Formula & Space group & Theory & Formation energy [eV/atom] \\
\hline
YSc$_{2}$AlInN$_{5}$ & Cm & DFT (PBEsol) & -1.31 \\